{"formula": "NaPrS2 (sodium praseodymium sulfide)", "sg": "P4/mmm", "xc": "an independent-particle absorption spectrum (r2SCAN+rVV10, shifted to HSE06's gap)", "remark": "4f levels left out", "calculated absorption onset offset E_onset − E_g [eV]": 1.49, "optical anisotropy Δn (589 nm)": 0.258, "real part of the complex refractive index at 589 nm": 2.56}
{"formula": "LaZn2NbN4 (lanthanum zinc niobium nitride)", "sg": "P3121", "xc": "an independent-particle absorption spectrum (r2SCAN, shifted to HSE06's gap)", "calculated absorption onset offset E_onset − E_g [eV]": 0.44, "optical anisotropy Δn (589 nm)": 0.009, "real part of the complex refractive index at 589 nm": 2.76}